First-principles data

formula  symmetry  system  theory  remark  surface energy [J m⁻²]
cubic Sr<sub>2</sub>NF  Fd-3m, No. 227  (001)-oriented surface, 10.6 Å thick film  HSE  -  0.49
trigonal CaAg<sub>2</sub>Se<sub>2</sub>  P-3m1, No. 164  (11-20)-oriented surface, 8.6 Å thick film  DFT-LDA  doubtful: it includes the strain energy of another functional's geometry  0.64
monoclinic Sn<sub>2</sub>Si<sub>5</sub>C  Cm, No. 8  (010)-oriented surface, 3.9 Å thick film  PET-OMAD-S (machine-learned potential)  -  0.93
tetragonal V<sub>5</sub>Cr<sub>4</sub>Ni  P4/mmm, No. 123  (101)-oriented surface, 11.3 Å thick film  PET-OMat-S (machine-learned potential)  -  2.92